{"formula": "gas-phase dissociation TeMe(SH)⁺ → TeMe⁺ + SH", "xc": "ωB97M-V//ωB97X-D3(BJ)", "remark": "not checked against measurements", "dissociation energy at 0 K [eV]": 2.58}
{"formula": "removal of one neutral chlorine atom from YCl3(AsH3)⁺ in vacuum to leave YCl2(AsH3)⁺", "xc": "ωB97M-V//ωB97X-D3(BJ)", "remark": "not checked against measurements", "dissociation energy at 0 K [eV]": 1.69}
{"formula": "reaction SiFCl3⁺(g) → SiFCl2(g) + Cl⁺(g)", "xc": "ωB97M-V//ωB97X-D3(BJ)", "remark": "not checked against measurements", "dissociation energy at 0 K [eV]": 6.23}
{"formula": "removal of one neutral chlorine atom from RuF3Cl⁺ in vacuum to leave RuF3⁺", "xc": "ωB97M-V//ωB97X-D3(BJ)", "remark": "not checked against measurements; a ground state's spin is unsure", "dissociation energy at 0 K [eV]": 2.09}
{"formula": "formation of H⁺ and RuH(CO) by cleavage of the rearranged molecular ion RuH2(CO)⁺ in the gas phase", "xc": "ωB97M-V//ωB97X-D3(BJ)", "remark": "not checked against measurements; a ground state's spin is unsure", "dissociation energy at 0 K [eV]": 8.36}
{"formula": "gas-phase dissociation InH2(SiMe3)⁻ → InH2⁻ + SiMe3", "xc": "ωB97M-V//ωB97X-D3(BJ)", "remark": "not checked against measurements", "dissociation energy at 0 K [eV]": 2.05}
{"formula": "dissociation of RhHF2⁻ into RhF2⁻ and H in the gas phase", "xc": "ωB97M-V//ωB97X-D3(BJ)", "remark": "not checked against measurements", "dissociation energy at 0 K [eV]": 2.48}
{"formula": "gas-phase fragmentation [CrO2I2]⁺ (rearranged structure) → [CrO2I]⁺ + I", "xc": "ωB97M-V//ωB97X-D3(BJ)", "remark": "not checked against measurements; unsure, as CCSD(T) disagrees; the double hybrid and the other functionals disagree; includes a large, rough spin-orbit shift; a ground state's spin is unsure; spin-contaminated", "dissociation energy at 0 K [eV]": 1.95}